First-principles data

[r2SCAN] SrLa2 (P-3m1), (10-11) surface, 18.6 Å film: mean nearest-neighbour distance = 3.683 Å, slab thickness d between the centres of the outermost atoms = 16.92 Å, separation of the closest pair of atoms = 3.515 Å
[HSE06] chalcopyrite CdGeP2 (I-42d, No. 122), vanadium replacing Ge, 1 in every 8 substituted: calculated largest gap near EF = 0.960 eV, calculated occupied-unoccupied gap = 0.960 eV, M_tot per cell = 1 μ_B, largest atomic spin magnetic moment = 1.149 μ_B; vs experimental value: undoped CdGeP2 (I-42d): band gap 1.8 eV (0 K)
[PBEsol] Pu2Pt (Pnma, No. 62): cell volume per atom = 23.1 Å3/atom
[r2SCAN+rVV10] Mo2VSnS8 (P3m1, No. 156): unit-cell edge length a = 3.285 Å, cell length c = 24.52 Å
[PBEsol] LaYO2 (R-3m): elastic tensor component C44 = 39.18 GPa, isotropic Poisson ratio (VRH) = 0.314, polycrystalline longitudinal sound velocity = 5.483 km/s, transverse wave speed cT in a polycrystalline solid = 2.858 km/s, θD from elastic constants = 348.8 K
[PBEsol] In2Ga4PAs5 (P3m1, No. 156): elastic tensor component C33 = 138.1 GPa, elastic tensor component C44 = 29.20 GPa, isotropic Poisson ratio (VRH) = 0.267, Vickers hardness (empirical model) = 5.336 GPa
[N12] CoCrP2 (P2_1/m, No. 11), (001) surface, 11.6 Å thick film: work function = 5.02 eV
[AM05] RbReO4 (I41/a), (001) surface, 13.0 Å film: E_vac − E_VBM = 7.31 eV
[PBEsol] Ca4Pt3Ag (R-3m, No. 166): K0 = 70 GPa
[PET-OMat-S (machine-learned potential)] Mg2Ni3In3 (P6_3/mcm, No. 193), Ge_In defect, 1 in every 12 substituted: substitution energy E_sub = -0.20 eV
[PBEsol] BaNi3P2 (C2/m, No. 12), (100) surface, 6.6 Å thick film: calculated band gap = 0.00 eV
[PBEsol] Sr3Ga3Si2SbO14 (P321, No. 150): E_f = -2.54 eV/atom
[r2SCAN] AgCu7 (Cmmm), neutral Ag-on-Cu antisite (site 3 of 3), 32-atom cell: mean radial shift ⟨Δr⟩ of the defect's first neighbours (negative if inward) = 0.056 Å, maximum change in position of a host atom = 0.079 Å
[r2SCAN] Sr2NiWO6 (I4/m, No. 87), Fe_Ni defect, 1 in every 4 substituted: substitution energy E_sub = 0.73 eV
[r2SCAN-L] TiMoB4 (P6/mmm, No. 191), V_B[0] defect, supercell size: 24 atoms: density of electronic states g(E) within roughly 0.4 eV on either side of the Fermi level = 0.316 states/eV per atom
[MACE-MPA-0 (machine-learned potential)] BaCuMnSe3 (Cmcm, No. 63), (110) surface, 7.6 Å thick film: surface formation energy = 0.30 J m⁻²
[r2SCAN] LaCuNiGe2 (P4/nmm, No. 129): calculated band gap = 0.00 eV
[LDA] L12 Pt3Sn (Pm-3m): density of electronic states g(E) within roughly 0.2 eV on either side of the Fermi level = 0.311 states/eV per atom, avg. Fermi velocity vF = 3.062 10⁵ m/s
[HSE06] Mg2NiSi (P6_3/mmc, No. 194), (10-10) surface, 3.5 Å thick film: calculated band gap = 0.00 eV
[PET-MAD-S 1.6 (machine-learned potential)] La3CuAl3Si2 (P31m, No. 157), Cu_i[0] defect, supercell size: 27 atoms, reference: pure elements: formation energy = 1.34 eV
[HSE06] Mg2GeO4 (Imma, No. 74), Bi_Ge defect, Bi doping level: 25%: calculated largest gap near EF = 2.230 eV, calculated occupied-unoccupied gap = 0.000 eV; vs experimental value: Mg2GeO4 (spinel, Fd-3m): optical gap 5.1 eV (film, spectroscopic ellipsometry)
[rVV10] LiTlZnSe2 (P3m1, No. 156): K0 = 36 GPa
[HISS] Zn2Cl3Br (Pmm2): calculated largest gap near EF = 5.030 eV, calculated occupied-unoccupied gap = 5.030 eV
[HSE06] L12 ScRh3, (111) surface, 6.7 Å thick film: density of electronic states g(E) within roughly 0.2 eV on either side of the Fermi level = 0.676 states/eV per atom